Compound  Symmetry  Case  Method  Remark  Result
cubic CrRh₃ (311)  Pm3̄m  6.8 Å slab  DFT (LDA)  -  total magnetic moment per atom 0.4 μB per atom
BaAgSi  P213  -  DFT-PBEsol  -  calculated Eg 0.0 eV
orthorhombic YRhPtSi₂  Cmme  Lu_{Y}, sublattice concentration 1/6  r²SCAN+SOC  -  substitutional energy 0.4 eV
monoclinic Au₃InGaSn  P2₁/m  neutral V_{Sn}, vs. pure elements, 24 atoms/cell  r²SCAN+SOC  doubtful: it includes the strain energy of another functional's geometry  defect formation enthalpy ΔHf 0.8 eV
orthorhombic SnO  Pca2₁  nanosheet, 2-layer slab  rev-vdW-DF2  -  effective mass of electrons 0.56 m_0
ScAsTe  Pnma  -  MACE-MPA-0 (machine-learned potential)  -  B0 58 GPa
rhombohedral Zn₆SSe₅  R3  -  DFT-r2SCAN  -  cell parameter a 6.870 Å; cell parameter along the c axis 19.55 Å
rhombohedral B₄PAs₂Sb  R3m  -  r²SCAN+rVV10  -  effective mass of electrons 0.30 m_0
tetragonal Hf₂NbGe₂  P4/mbm  -  DFT-r2SCAN  -  ΔEf -0.7 eV per atom
orthorhombic PtNi₂Cu₃Al₆  Fmm2  -  HSEsol  -  DOS near EF (about ±0.4 eV) 0.183 states/eV per atom
fcc Ir  Fm-3m  -  DFT (LDA)  -  DOS near EF (about ±0.4 eV) 0.949 states/eV per atom
orthorhombic MgVO₃ (110)  Cmcm  14.0 Å slab  DFT-PBEsol  -  electron affinity (EA) 3.5 eV
B-type Sc₂O₃  -  Cd_{Sc} (site 2 of 3), sublattice concentration 1/18  DFT-PBEsol  doubtful: the moment doesn't fit the electron count, so bands are partly filled on this k-mesh  net spin magnetization integrated over the cell 0.824 μB; highest spin moment of any atom 0.160 μB
tetragonal MnPd₄Cu₄ (100)  I4/mmm  7.9 Å slab  DFT-r2SCAN  doubtful: it includes the strain energy of another functional's geometry  surface energy 1.9 J/m^2
Ta2SiGe  Pmm2  -  MS-PBEl  -  DOS near EF (about ±0.4 eV) 0.382 states/eV per atom
monoclinic Zn₂SSe  Cm  Te_{S} (site 1 of 3), sublattice concentration 1/9  DFT-PBEsol  -  substitutional energy 1.0 eV
orthorhombic Zr₂Ru₃PdSi₃  Amm2  -  BEEF-vdW  -  DOS near EF (about ±0.4 eV) 0.602 states/eV per atom
tetragonal Fe₅CoSi₂  P4̄m2  Ni_{Co}, sublattice concentration 1/4  r²SCAN+rVV10  -  DOS near EF (about ±0.4 eV) 0.564 states/eV per atom; spin polarization ratio near the Fermi energy -26.95 %; net spin magnetization integrated over the cell 48.66 μB; highest spin moment of any atom 2.754 μB
tetragonal LaRuIrGa₂  I4̄m2  -  MACE-MPA-0 (machine-learned potential)  -  lowest Γ-point phonon frequency excluding acoustic modes (imaginary reported as negative) 68.44 cm-1
SrRh2As2  P21/c  Y substituting for Sr, 1 in 8  r²SCAN-L  doubtful: it includes the strain energy of another functional's geometry  substitutional energy 0.5 eV
hexagonal Sc₃Pd₂In₃  P6̄2m  neutral V_{Pd}, vs. pure elements, 24 atoms/cell  WC  doubtful: it includes the strain energy of another functional's geometry  defect formation enthalpy ΔHf 2.2 eV
trigonal Ni₂AuIn₂  P3m1  Cu_{Ni} (next to 6 Au, 2 In and 3 Ni), sublattice concentration 1/12  HSEsol  -  DOS near EF (about ±0.4 eV) 0.365 states/eV per atom
tetragonal La₉AlSn₂  P4/mmm  Bi_{Sn}, sublattice concentration 1/4  DFT-r2SCAN  -  substitutional energy -0.2 eV
monoclinic InTaO₃  C2/m  -  DFT-PBEsol  -  effective mass of electrons 0.59 m_0
MnFe3Co  -  (010) film, about 8 Å thick (on the ordered crystal's own axes), with Pt for the outermost Mn  DFT-r2SCAN  -  total magnetic moment per atom 2.4 μB per atom
BeGeN₂  -  slab model of the (110) surface, thickness: approx. 7 Å, indexing: ordered cell  DFT-r2SCAN  -  calculated minimum direct energy gap 2.150 eV
tetragonal CoPtZn₂  P4/mmm  -  PBEsol+DMFT  -  highest long-lived on-site d-electron moment in the paramagnetic (PM) phase 0.957 μB; largest unscreened (instantaneous) d-shell local moment 1.557 μB
orthorhombic LaZn₂GeC  Cmcm  -  PET-OMAD-S (machine-learned potential)  -  ΔEf -0.1 eV per atom
orthorhombic Ca₂ZnO₃ (001)  Immm  14.5 Å slab  vdW-DF3-opt2  doubtful: it includes the strain energy of another functional's geometry  surface energy 1.6 J/m^2
ScHf3Al8  P3m1  neutral N interstitial, 36-atom cell, from the pure elements  SCAN  doubtful: it includes the strain energy of another functional's geometry  defect formation enthalpy ΔHf -1.2 eV
Fe5Co6Si  Immm  -  DFT-r2SCAN  -  cell parameter a 4.001 Å; b 5.638 Å; cell parameter along the c axis 12.02 Å
cubic BaFeO3  Pm-3m  Ta substituting for Ba, 1 in 8  DFT-PBEsol  doubtful  substitutional energy 0.3 eV